Simulation summary

Crystal; Space group; Theory; Remark; Enthalpy of formation [eV atom⁻¹]; experimental value
TiAgZnIn; P4mm; GAM; -; -0.07; -
CaPt2GaGe; I4mm; r²SCAN+D3(BJ); -; -0.85; -
TiRu2Al3; Pm; DFT (r2SCAN); -; -0.52; -
Ti2MnB6; R-3m; DFT (PBEsol); -; -0.79; -
Cu2SiO3; Imm2; hybrid DFT (HSE06); doubtful: it includes the strain energy of another functional's geometry; -1.48; -
corundum-type Ti2O3; R-3c; hybrid DFT (HSE06); doubtful: it includes the strain energy of another functional's geometry; -3.02; formation enthalpy -1518 kJ/mol (298 K)
CsLiWO4; I-4; DFT (r2SCAN); -; -2.43; -
ordered Cs0.5Rb1.5S; P-4m2; DFT-LDA; -; -1.14; -
In3GaAsN2Sb; Cm; rVV10; doubtful: it includes the strain energy of another functional's geometry; 0.08; -
BaTiAs2O8; P-3; DFT (PBEsol); -; -2.14; -
ZrV2S2Se4; C2; hybrid DFT (HSE06); doubtful: it includes the strain energy of another functional's geometry; -1.10; -
Ta4CuNiAl4; Amm2; PET-OMat-S (machine-learned potential); -; -0.26; -
RhAsSe; P213; DFT-LDA; doubtful: it includes the strain energy of another functional's geometry; -0.62; -
Cs2SrCaI6; Fm-3m; DFT-LDA; doubtful: it includes the strain energy of another functional's geometry; -1.91; -
BaAu5; P6/mmm; r²SCAN+D3(BJ)-ATM; -; -0.48; -
Sb2OSSe; C2/m; HSE06+D3(BJ); -; -0.66; -
TiVBr6; P-31m; optPBE-vdW; -; -1.40; -
InGe2NbO8; I-4m2; DFT (r2SCAN); -; -2.07; -
Zr2WRh; P4/mmm; BLYP; -; -0.44; -
BiCrF6; R-3; DFT (PBEsol); -; -2.49; -
PtAu2Zn; I-4m2; hybrid DFT (HSE06); -; -0.26; -
IrAu3; I4/mmm; LDA+SOC; doubtful: it includes the strain energy of another functional's geometry; 0.33; -
Al2ZrN2; R-3m; r²SCAN+D3(BJ); -; -1.17; -
Al3GaN2As2; Cmm2; DFT-LDA; doubtful: it includes the strain energy of another functional's geometry; -0.60; -
YAlC; Cmcm; DFT (PBEsol); -; -0.45; -
V3In; Pm-3n; vdW-DF-C09; -; 0.17; -
Li2BeSi; F-43m; RPA@r²SCAN; -; -0.18; -
Rh2In2Sn; P-3m1; GAM; -; -0.41; -
ordered InAs0.25Sb0.75; Pmm2; DFT (PBEsol); -; -0.09; -
half-Heusler TiIrAs; F-43m; DFT (r2SCAN); -; -0.99; -
In2Al3P4Sb; R3m; DFT (r2SCAN); -; -0.45; -
Hf3S4Te2; P-3m1; r²SCAN+rVV10; -; -1.56; -